First-principles data

crystal & space group & method & result & observed \\
\hline
monoclinic XeF$_3$ & P2$_1$/c, no. 14 & HISS+SOC & calculated band gap 5.0 eV & - \\
tetragonal In$_3$NiMn$_2$ & P4/mmm, no. 123 & DFT-LDA & density of states within about 0.2 eV of the Fermi level 0.703 states/eV per atom; spin polarisation near the Fermi level -24.88 %; largest spin moment on one atom 3.230 μB & - \\
tetragonal Al$_4$AgCuNi$_6$ & I4/mmm, no. 139 & HSE06 hybrid DFT & volume 12 Å³ per atom & - \\
orthorhombic nickel monoaluminide (NiAl) & Pmmn, no. 59 & optB88-vdW & calculated band gap 0.0 eV & NiAl (CsCl structure, Pm-3m): band gap 0 eV (metallic, no gap) \\